Computed values

initially bare Si0.5Ge0.5(100), with buckled dimers (p(2×2)), after adsorbing 4.9 Br per nm², removal of one surface atom as GeBr(g), surface area of 1.23 nm² per cell by RPBE//r2SCAN+rVV10 (remark: not checked against measurements; an upper bound; one random arrangement of the alloy) => lowest-energy removal cost among the sites examined, any ligands taken off the surface 3.58 eV
I-covered Al(110) at a coverage of 6.7 I atoms/nm², starting from the clean surface, removal of one surface atom as AlI(g), surface area of 0.90 nm² per cell by rev-vdW-DF2//r2SCAN+rVV10 (remark: not checked against measurements; an upper bound) => lowest-energy removal cost among the sites examined, any ligands taken off the surface 2.03 eV
Si(111)-H surface with 1.7 nm⁻² of additional adsorbed H on top of one H per top Si atom, removal of one surface atom as SiH2(g), surface area of 1.15 nm² per cell by rev-vdW-DF2//r2SCAN+rVV10 (remark: not checked against measurements; a rebuilt layer, which a real surface needn't reach; an upper bound) => lowest-energy removal cost among the sites examined, any ligands taken off the surface 4.20 eV
H/AlN(10-10) with 13.0 H atoms nm⁻² adsorbed on the originally clean surface, removal of one surface atom as NH3(g), surface area of 0.93 nm² per cell by r2SCAN+rVV10 (remark: not checked against measurements; an upper bound) => lowest-energy removal cost among the sites examined, any ligands taken off the surface 6.06 eV
rearranged form of amorphous InGaZnO4 with OH, after replacing 1.7 OH per nm² by Br, removal of one surface atom as ZnBr2(g), 1.16 nm² cell by HSE06//r2SCAN+rVV10 (remark: not checked against measurements; an upper bound; one patch of a glass that a learned potential made) => lowest-energy removal cost among the sites examined, any ligands taken off the surface 3.74 eV
O-covered Cu(100) at a coverage of 1.0 O atoms/nm², starting from the clean surface, removal of one surface atom as Cu(g), surface area of 1.01 nm² per cell by RPBE//r2SCAN+rVV10 (remark: not checked against measurements; an upper bound) => lowest-energy removal cost among the sites examined, any ligands taken off the surface 3.43 eV
initially bare TiN(100), after replacing 1.4 N per nm² by 2 O each, removal of one surface atom as NO(g), 0.71 nm² cell by rev-vdW-DF2//r2SCAN+rVV10 (remark: not checked against measurements; a rebuilt layer, which a real surface needn't reach; an upper bound) => lowest-energy removal cost among the sites examined, any ligands taken off the surface 7.39 eV